a single Cu adatom at a B step (with a triangular microfacet), with Bi in every second site of its edge, of Cu(111); r2SCAN+rVV10 (remark: this method missed its lab check on metal adatoms; the adatom is metastable, as it's lower once it enters or rearranges the surface; the adatom is partly embedded, or the surface buckles under it; the added element's arrangement is assumed); E$_{ads}$ at the step foot (vs. free atom, negative = bound): -3.666 eV